Simulation summary

crystal; symmetry; theory; result
YCoIrGa2; P4/nmm; PBE; "modulus of rigidity (G) 30.6 GPa; Young's modulus 85 GPa"
Na4BiAlO6; C2, no. 5; r2SCAN; total magnetic moment per atom 0.00 μ_B/atom
Gd2AsTe; I4_1/amd, no. 141; r2SCAN; "highest magnetic moment on any atom 7.04 μ_B; magnetisation μ_0M 0.00 T; abs(P(E_F)) 0.0 %; FM stabilisation energy against the most favourable competing order -13 meV per magnetic atom"
LaYFe2I; P3m1; PBE; "highest magnetic moment on any atom 1.25 μ_B; magnetisation μ_0M 0.19 T; abs(P(E_F)) 9 %; FM stabilisation energy against the most favourable competing order 0.0 meV per magnetic atom"